Computed values

| Crystal | Space group | Case | Method | Remark | Surface energy γ [J/m2] |
|---|---|---|---|---|---|
| NdLuSc₂O₆(410) | #31 | - | r2SCAN meta-GGA | - | 1.55 |
| Ta₂V₃Si(10-10) | #194 | - | r2SCAN meta-GGA | - | 2.64 |
| Na₈Li(CN₂)₃(N₃)₃(101) | #123 | - | r2SCAN meta-GGA | - | 0.33 |
| CuGaSi₂P₄(121) | #82 | - | r2SCAN meta-GGA | - | 1.12 |
| Y₃Th₆N₈(2-1-11) | #162 | - | r2SCAN meta-GGA | - | 1.23 |
| Nb3C | Pmmn | (031) surface | r2SCAN meta-GGA | - | 2.52 |
| TlNdSe₂(0001) | #166 | a different cut | r2SCAN+rVV10 | may be polar | 0.82 |
| Ru₂Si(100) | #225 | - | r2SCAN meta-GGA | - | 2.05 |
| Mo₂TcGe(221) | #131 | - | GGA-PBEsol | - | 2.63 |
| KFePtO₄(001) | #2 | - | r2SCAN+U | - | 0.47 |
| Bi₃Sb₄(02-27) | #166 | - | r2SCAN+D4 | - | 0.22 |
| Ba₂SrCa₂Ge₂N₆(11-1) | #15 | - | r2SCAN meta-GGA | may be polar | 1.19 |